Calculated properties

With transition-state theory on HSE06-D3(BJ)//r2SCAN+rVV10, we obtain for HfCl4 adsorbed on a full inhibitor layer of trimethoxy(propyl)silane (bound by Si(nPr)(OMe)3 + H* → SiC5H13O2* + CH4O; 2.0 per nm²), less one molecule per cell, on W native oxide, modeled as a-WO$_{3}$ with 4.1 OH/nm² (1.46 nm² slab cell, gas phase at 10 Pa) (remark: not checked against measurements; one patch of a glass that a learned potential made; with estimated vibrations) a log10(θ) at adsorption-desorption equilibrium for the intact molecule, 250 °C, reactions ignored of 0.0. Calculations on bis(ethylcyclopentadienyl)ruthenium adsorbed on a full inhibitor layer of 1-octanethiol (bound by OctSH → C8H17S* + ½ H2; 5.6 per nm²) on pristine TiN(100) (1.78 nm² slab cell, gas phase at 10 Pa) with transition-state theory on rev-vdW-DF2//r2SCAN+rVV10 (remark: not checked against measurements; its electronic state is in doubt; with estimated vibrations) yield a log10(θ) at adsorption-desorption equilibrium for the intact molecule, 250 °C, reactions ignored of -11.1. Calculations on HfI4 adsorbed on a full inhibitor layer of butylphosphonic acid (bound by BuPO3H2 → PC4H10O3* + ½ H2; 5.4 per nm²), less one molecule per cell, on clean Cu(111) (1.48 nm² slab cell, gas phase at 10 Pa) with transition-state theory on optB88-vdW//r2SCAN+rVV10 (remark: not checked against measurements; the reference layer relaxed to a lower form; with estimated vibrations) yield a log10(θ) at adsorption-desorption equilibrium for the intact molecule, 250 °C, reactions ignored of -9.8. With transition-state theory on optB88-vdW//r2SCAN+rVV10, we obtain for HfCl4 adsorbed on a full inhibitor layer of aniline (bound by aniline → C6H6N* + H*; 2.7 per nm²), less one molecule per cell, on bare a-Al$_{2}$O$_{3}$ (1.11 nm² slab cell, gas phase at 10 Pa) (remark: not checked against measurements; one patch of a glass that a learned potential made; with estimated vibrations) a log10(θ) at adsorption-desorption equilibrium for the intact molecule, 250 °C, reactions ignored of 0.0. With transition-state theory on HSE06-D3(BJ)//r2SCAN+rVV10, we obtain for MoCl5 adsorbed on a full inhibitor layer of (dimethylamino)trimethylsilane (bound by SiMe3(NMe2) + H* → SiC3H9* + C2H7N; 2.5 per nm²) on low-cristobalite SiO$_{2}$(101) carrying 4.9 single (non-geminal) silanols per nm² (1.63 nm² slab cell, gas phase at 10 Pa) (remark: not checked against measurements; with estimated vibrations) a log10(θ) at adsorption-desorption equilibrium for the intact molecule, 400 °C, reactions ignored of -9.0. Calculations on bis(ethylcyclopentadienyl)ruthenium adsorbed on a full inhibitor layer of (dimethylamino)trimethylsilane (bound by SiMe3(NMe2) → SiC3H9* + C2H6N*; 1.1 per nm²) on Ru(0001) with O adatoms occupying 25% of the hcp hollow sites in a (2×2) array (1.76 nm² slab cell, gas phase at 10 Pa) with transition-state theory on r2SCAN+rVV10 (remark: not checked against measurements; with estimated vibrations) yield a log10(θ) at adsorption-desorption equilibrium for the intact molecule, 250 °C, reactions ignored of -5.6. With transition-state theory on optB88-vdW//r2SCAN+rVV10, we obtain for AlCl3 adsorbed on a full inhibitor layer of aniline (bound by aniline → C6H6N* + ½ H2; 2.6 per nm²) on clean Mo(110) (1.54 nm² slab cell, gas phase at 10 Pa) (remark: not checked against measurements; with estimated vibrations) a log10(θ) at adsorption-desorption equilibrium for the intact molecule, 250 °C, reactions ignored of 0.0. With transition-state theory on rev-vdW-DF2//r2SCAN+rVV10, we obtain for H2 adsorbed on a full inhibitor layer of 3-hexyne (bound by hexyne → C6H9* + H*; 2.6 per nm²) on clean (001) surface of C54-type TiSi$_{2}$ (1.57 nm² slab cell, gas phase at 10 Pa) (remark: r2SCAN+rVV10 missed its lab check on layers' densities and losses; the slab has a lower form) a log10(θ) at adsorption-desorption equilibrium for the intact molecule, 250 °C, reactions ignored of -10.1. Calculations on ZrCl4 adsorbed on a full inhibitor layer of aniline (bound by aniline + OH* → C6H6N* + H2O; 4.2 per nm²), less one molecule per cell, on amorphous HfO2 with 6.7 OH per nm² (1.19 nm² cell, gas at 10 Pa) with transition-state theory on optB88-vdW//r2SCAN+rVV10 (remark: not checked against measurements; one patch of a glass that a learned potential made; with estimated vibrations) yield a log10(θ) at adsorption-desorption equilibrium for the intact molecule, 250 °C, reactions ignored of 0.0. With transition-state theory on optB88-vdW//r2SCAN+rVV10, we obtain for tetrakis(dimethylamido)hafnium adsorbed on a full inhibitor layer of FC6H4NH2 (bound by FC6H4NH2 → C6H5NF* + ½ H2; 2.7 per nm²), less one molecule per cell, on clean W(110) (1.48 nm² slab cell, gas phase at 10 Pa) (remark: not checked against measurements; with estimated vibrations) a log10(θ) at adsorption-desorption equilibrium for the intact molecule, 250 °C, reactions ignored of -7.3. With transition-state theory on HSE06-D3(BJ)//r2SCAN+rVV10, we obtain for MoCl5 adsorbed on a full inhibitor layer of butylphosphonic acid (bound by BuPO3H2 + OH* → PC4H10O3* + H2O; 3.4 per nm²) on amorphous MoO3 with 4.1 OH per nm² (a model of molybdenum's native oxide) (1.46 nm² cell, gas at 10 Pa) (remark: not checked against measurements; one patch of a glass that a learned potential made; with estimated vibrations) a log10(θ) at adsorption-desorption equilibrium for the intact molecule, 400 °C, reactions ignored of -6.8. Calculations on RuO4 adsorbed on Si(110) surface with each topmost Si atom capped by one hydrogen atom (1.25 nm² slab cell, gas phase at 10 Pa) with transition-state theory on optB88-vdW//r2SCAN+rVV10 (remark: not checked against measurements; a lower, reacted state exists; an electron probably moves on adsorption) yield a log10(θ) at adsorption-desorption equilibrium for the intact molecule, 250 °C, reactions ignored of -7.7. Calculations on H2 adsorbed on Cu2O(100) with 5.6 bridging OH per nm² (a model of copper's native oxide), carrying the product of O-H* + Mo(NtBu)2(NMe2)2 → O-Mo(NtBu)2(NMe2)* + HNMe2 (1.43 nm² cell, gas at 10 Pa) with transition-state theory on r2SCAN+rVV10 (remark: not checked against measurements) yield a log10(θ) at adsorption-desorption equilibrium for the intact molecule, 250 °C, reactions ignored of -7.9. Calculations on tetrakis(dimethylamido)hafnium adsorbed on a full inhibitor layer of aniline (bound by aniline → C6H6N* + H*; 3.6 per nm²), less one molecule per cell, on CoSi$_{2}$(111) terminating in a Si-Co-Si sandwich layer, without adsorbates (1.10 nm² slab cell, gas phase at 10 Pa) with transition-state theory on r2SCAN+rVV10 (remark: not checked against measurements; with estimated vibrations) yield a log10(θ) at adsorption-desorption equilibrium for the intact molecule, 250 °C, reactions ignored of -6.8. Calculations on H2 adsorbed on β-Si3N4(0001) with 6.0 OH and 6.0 NH per nm², carrying the product of O-H* + Mo(C6H6)2 → O-Mo(C6H6)(C6H6·H)* (1.50 nm² slab cell, gas phase at 10 Pa) with transition-state theory on optB88-vdW//r2SCAN+rVV10 (remark: not checked against measurements; the slab has a lower form) yield a log10(θ) at adsorption-desorption equilibrium for the intact molecule, 250 °C, reactions ignored of -7.4. With transition-state theory on HSE06-D3(BJ)//r2SCAN+rVV10, we obtain for ethanol adsorbed on wurtzite-structure (B4) CoO(0001) with 5.7 bridging OH per nm², standing in for the native oxide of cobalt (1.40 nm² slab cell, gas phase at 10 Pa) (remark: not checked against measurements; includes a rearrangement of the surface) a log10(θ) at adsorption-desorption equilibrium for the intact molecule, 250 °C, reactions ignored of -1.9. With transition-state theory on r2SCAN+rVV10, we obtain for MoF6 adsorbed on Si0.5Ge0.5(100), with OH on each dimer's Si and H on its Ge, on alternate sides of the row (1.22 nm² cell, gas at 10 Pa) (remark: not checked against measurements; an electron probably moves on adsorption; one random arrangement of the alloy) a log10(θ) at adsorption-desorption equilibrium for the intact molecule, 250 °C, reactions ignored of -2.5. With transition-state theory on optB88-vdW//r2SCAN+rVV10, we obtain for H2 adsorbed on hydroxylated monoclinic ZrO2(-111), with 4.5 bridging OH per nm², carrying the product of O-H* + Ru(dmpd)2 → O-Ru(dmpd)* + Hdmpd (1.33 nm² slab cell, gas phase at 10 Pa) (remark: not checked against measurements; includes a rearrangement of the surface; the precursor's own reaction is doubtful) a log10(θ) at adsorption-desorption equilibrium for the intact molecule, 250 °C, reactions ignored of -9.0. With transition-state theory on rev-vdW-DF2//r2SCAN+rVV10, we obtain for bis(ethylcyclopentadienyl)ruthenium adsorbed on a full inhibitor layer of butanethiol (bound by BuSH + OH* → C4H9S* + H2O; 5.8 per nm²), less one molecule per cell, on La$_{2}$O$_{3}$(0001) (hexagonal, hydroxylated, 10.0 OH/nm²) (1.20 nm² slab cell, gas phase at 10 Pa) (remark: not checked against measurements; the slab has a lower form; the surface has many forms, and lower ones may exist; with estimated vibrations) a log10(θ) at adsorption-desorption equilibrium for the intact molecule, 250 °C, reactions ignored of -8.2.